Simulation summary

Calculations on gaseous MoCp(CO) (name: carbonyl(cyclopentadienyl)molybdenum) with binary-encounter-Bethe (BEB) theory on Hartree-Fock orbitals with an ωB97M-V threshold (remark: not checked against measurements; Hartree-Fock's electronic state may differ from DFT's; a ground state's spin is unsure) yield a maximum total electron ionization cross section σ_max of 19.4 Å² and an electron energy at which the ionization cross section peaks of 74 eV.